We ran MACE-MPA-0 (machine-learned potential) on Mg2SnTe3 in P-3m1 and found that its elastic constant C44 is 28.65 GPa, its Poisson's ratio (Hill average) is 0.255, its longitudinal speed of sound in a polycrystal is 3.684 km/s, its transverse speed of sound in a polycrystal is 2.114 km/s and its elastic Debye temperature is 227.8 K. When V2PdCu in P4/mmm is calculated with PET-OMat-S (machine-learned potential), the elastic constant C44 is 106.7 GPa and the Poisson's ratio (Hill average) is 0.328. We ran hybrid DFT (HSE06) on LiPd2Sb in Fm-3m (on the lattice of YPd2Sb) and found that its elastic constant C44 is 8.22 GPa, its Poisson's ratio (Hill average) is 0.353, its longitudinal speed of sound in a polycrystal is 2.407 km/s, its transverse speed of sound in a polycrystal is 1.146 km/s and its elastic Debye temperature is 143.1 K. We ran PET-OMat-S (machine-learned potential) on CoAg5Al in I4mm and found that its elastic constant C44 is 43.57 GPa, its Poisson's ratio (Hill average) is 0.368, its longitudinal speed of sound in a polycrystal is 3.863 km/s, its transverse speed of sound in a polycrystal is 1.765 km/s and its elastic Debye temperature is 232.7 K. When GaAl4PSb4 in R3m is calculated with MACE-MPA-0 (machine-learned potential), the elastic constant C44 is 23.72 GPa, the Poisson's ratio (Hill average) is 0.300, the Vickers hardness (empirical estimate) is 3.978 GPa, the longitudinal speed of sound in a polycrystal is 4.708 km/s, the transverse speed of sound in a polycrystal is 2.518 km/s and the elastic Debye temperature is 276.4 K. We ran PET-OMat-S (machine-learned potential) on Mo2CrMn3 in R-3m and found that its elastic constant C44 is 72.57 GPa, its Poisson's ratio (Hill average) is 0.361, its longitudinal speed of sound in a polycrystal is 6.276 km/s, its transverse speed of sound in a polycrystal is 2.928 km/s and its elastic Debye temperature is 422.7 K. When Fe6NO in R-3 is calculated with SevenNet-l3i5 (machine-learned potential), the elastic constant C44 is 67.25 GPa, the Poisson's ratio (Hill average) is 0.411, the longitudinal speed of sound in a polycrystal is 7.940 km/s, the transverse speed of sound in a polycrystal is 3.090 km/s and the elastic Debye temperature is 484.5 K. When CsCuF6 in R-3 is calculated with hybrid DFT (HSE06), the elastic constant C44 is 3.18 GPa, the Poisson's ratio (Hill average) is 0.303, the longitudinal speed of sound in a polycrystal is 2.138 km/s, the transverse speed of sound in a polycrystal is 1.137 km/s and the elastic Debye temperature is 144.5 K. We ran PET-OMAD-S (machine-learned potential) on Au4Ga3Bi3 in P3m1 (on the lattice of Au4Ga3Sb3) and found that its elastic constant C44 is 4.47 GPa, its Poisson's ratio (Hill average) is 0.460, its longitudinal speed of sound in a polycrystal is 3.046 km/s, its transverse speed of sound in a polycrystal is 0.827 km/s and its elastic Debye temperature is 100.9 K. We ran SevenNet-l3i5 (machine-learned potential) on Mg2Y3Sn in P-3m1 and found that its elastic constant C44 is 14.82 GPa, its Poisson's ratio (Hill average) is 0.334, its longitudinal speed of sound in a polycrystal is 3.997 km/s, its transverse speed of sound in a polycrystal is 1.995 km/s and its elastic Debye temperature is 222.8 K. We ran PET-OMat-S (machine-learned potential) on Cr5W4 in P-3m1 and found that its elastic constant C44 is 130.6 GPa, its Poisson's ratio (Hill average) is 0.300, its longitudinal speed of sound in a polycrystal is 5.580 km/s, its transverse speed of sound in a polycrystal is 2.982 km/s and its elastic Debye temperature is 414.7 K. When Ba2FeF6 in I4/mmm is calculated with SevenNet-0 (machine-learned potential), the elastic constant C44 is 11.24 GPa, the Poisson's ratio (Hill average) is 0.359, the longitudinal speed of sound in a polycrystal is 3.630 km/s, the transverse speed of sound in a polycrystal is 1.703 km/s and the elastic Debye temperature is 224.8 K. We ran SevenNet-l3i5 (machine-learned potential) on ZrNb5Ir2 in P-4m2 and found that its elastic constant C44 is 32.67 GPa, its Poisson's ratio (Hill average) is 0.420, its longitudinal speed of sound in a polycrystal is 4.742 km/s, its transverse speed of sound in a polycrystal is 1.765 km/s and its elastic Debye temperature is 228.5 K. We ran MACE-MPA-0+D3(BJ) (machine-learned potential) on BaGa2HfO6 in R-3 and found that its elastic constant C44 is 21.95 GPa, its Poisson's ratio (Hill average) is 0.321, its longitudinal speed of sound in a polycrystal is 5.012 km/s, its transverse speed of sound in a polycrystal is 2.571 km/s and its elastic Debye temperature is 345.5 K. When In4NAsSb2 in P3m1 is calculated with PET-OMat-S (machine-learned potential), the elastic constant C44 is 13.45 GPa, the Poisson's ratio (Hill average) is 0.401 and the Vickers hardness (empirical estimate) is 1.361 GPa. We ran PET-OMat-S (machine-learned potential) on Co2Ag2Cu3 in R3m and found that its elastic constant C44 is 32.92 GPa, its Poisson's ratio (Hill average) is 0.355, its longitudinal speed of sound in a polycrystal is 4.498 km/s, its transverse speed of sound in a polycrystal is 2.133 km/s and its elastic Debye temperature is 300.9 K. When ScPd8 in I4/mmm is calculated with SevenNet-0 (machine-learned potential), the elastic constant C44 is 51.85 GPa, the Poisson's ratio (Hill average) is 0.396, the longitudinal speed of sound in a polycrystal is 4.290 km/s, the transverse speed of sound in a polycrystal is 1.784 km/s and the elastic Debye temperature is 239.7 K. We ran MACE-MPA-0 (machine-learned potential) on Pt2CoNi9 in P4/mmm and found that its elastic constant C44 is 128.7 GPa, its Poisson's ratio (Hill average) is 0.306, its longitudinal speed of sound in a polycrystal is 5.516 km/s, its transverse speed of sound in a polycrystal is 2.916 km/s and its elastic Debye temperature is 426.0 K. When IrCo2Ni in I4/mmm is calculated with PET-OMat-S (machine-learned potential), the elastic constant C44 is 140.4 GPa, the Poisson's ratio (Hill average) is 0.166, the longitudinal speed of sound in a polycrystal is 4.496 km/s, the transverse speed of sound in a polycrystal is 2.846 km/s and the elastic Debye temperature is 409.8 K. When Hf2Ir2Co2InPb in P-4m2 is calculated with PET-OMat-S (machine-learned potential), the elastic constant C44 is 50.42 GPa, the Poisson's ratio (Hill average) is 0.339, the longitudinal speed of sound in a polycrystal is 3.794 km/s, the transverse speed of sound in a polycrystal is 1.873 km/s and the elastic Debye temperature is 241.9 K. We ran SevenNet-0 (machine-learned potential) on La2PbTiO6 in R3 and found that its elastic constant C44 is 32.25 GPa, its Poisson's ratio (Hill average) is 0.343, its longitudinal speed of sound in a polycrystal is 4.433 km/s, its transverse speed of sound in a polycrystal is 2.167 km/s and its elastic Debye temperature is 287.1 K. When TiV3Mo8 in P-4m2 is calculated with PET-OMat-S (machine-learned potential), the elastic constant C44 is 58.29 GPa, the Poisson's ratio (Hill average) is 0.384, the longitudinal speed of sound in a polycrystal is 5.633 km/s, the transverse speed of sound in a polycrystal is 2.441 km/s and the elastic Debye temperature is 322.9 K. We ran MACE-MPA-0 (machine-learned potential) on ThSi2-type BaGe2 in I41/amd and found that its elastic constant C44 is 15.73 GPa, its Poisson's ratio (Hill average) is 0.331, its longitudinal speed of sound in a polycrystal is 3.612 km/s, its transverse speed of sound in a polycrystal is 1.816 km/s and its elastic Debye temperature is 197.6 K. When CsTlZn2P2 in P-3m1 is calculated with PET-OMat-S (machine-learned potential), the elastic constant C44 is 10.57 GPa, the Poisson's ratio (Hill average) is 0.281, the longitudinal speed of sound in a polycrystal is 3.354 km/s, the transverse speed of sound in a polycrystal is 1.850 km/s and the elastic Debye temperature is 205.3 K.